First-principles data

## Si(001)-(2×1) with SB steps having rebonded edges and H passivation away from the reaction site, reaction SiH2Cl2(g) → SiH2Cl* + Cl* (dissociative adsorption) at the two atoms of the upper terrace's last dimer (bare Si and bare Si), 4.73 nm² cell
transition-state theory on HSE06-D3(BJ)//r2SCAN+rVV10 with a CCSD(T) cluster correction results
remark: r2SCAN+rVV10 missed its lab check on barriers
log10(k/s⁻¹) from the adsorbed state at 800 °C: 10.5

## amorphous SiO2 with 4.1 Si-CH3 per nm², etch step (*O)3Si(CH3) + HF(g) + H2O(g) → (*O)3SiF + CH4(g) + H2O(g) (HF replacing CH3, with H2O as the proton's relay), at a site where one Si atom starts bonded to O at 1.62, O at 1.64, O at 1.67, C at 1.85 Å, 1.45 nm² cell
transition-state theory on r2SCAN+rVV10 results
remark: this method missed its lab check on barriers; a lower path may exist; may include the release of crowding strain; one patch of a glass that a learned potential made; one site of one small amorphous model
log10(k/s⁻¹) from the adsorbed state at 25 °C: -24.7
log10(k/s⁻¹) from the adsorbed state at 250 °C: -9.5
log10(k/s⁻¹) from the adsorbed state at 600 °C: -1.4

## otherwise Cl-saturated Si(001)(2×1), reaction Cl* + H* → HCl(g) (recombinative desorption) at the two atoms of one dimer (Ge-Cl and Ge-H), 2.36 nm² cell
transition-state theory on r2SCAN+rVV10 results
remark: this method missed its lab check on barriers; the products lie above the transition state
log10[k(400 °C)/s⁻¹]: 0.5
log10[k(600 °C)/s⁻¹]: 3.4
log10[k(800 °C)/s⁻¹]: 5.2
log10[k(1000 °C)/s⁻¹]: 6.5